Simulation summary

HSE06 on r2SCAN geometries run on a-InGaZnO4 cooled at a rate of 3 × 10¹² K/s, Zn atom (neighbours O at 1.98, 1.99, 2.02 and 2.09 Å; H at 1.77 Å; nearest metal In at 2.97 Å; 1.77 Å from the defect) at interstitial H (charge 0; as H on metal; nearest metals Zn at 1.8 Å, Ga at 2.1 Å, Ga at 2.4 Å, Ga at 2.6 Å and Ga at 3.3 Å) (remark: a learned potential made the glass; the structure isn't a minimum in HSE06; this form is never the stable one in HSE06) finished: net s spin on the atom (in its PAW sphere) = -0.007 electrons, net p spin on the atom (in its PAW sphere) = 0.003 electrons, net d spin on the atom (in its PAW sphere) = 0.051 electrons